First-principles data

We ran r²SCAN ΔSCF on r²SCAN+rVV10 geometries on a surface Hf atom (bonded to 3 O and 4 F, and to F of the adsorbate; 2.2 Å below the adsorbate-free surface's top heavy atom) beside intact adsorbed SiF4 on surface-fluorinated (-111)-oriented monoclinic HfO2 (fluorine areal density 18.3 nm⁻²) (adsorption density 0.76 nm⁻²) (remark: its lab check passed, but had no case like this; the surface is metastable, as it has a lower form; its calibration, in a metal, may not carry over; less sure for a transition metal in a compound) and found that its binding energy Eb of the hafnium 4f7/2 level with respect to the vacuum level of the surface without adsorbates (calibrated to one measured line) is 24.91 eV.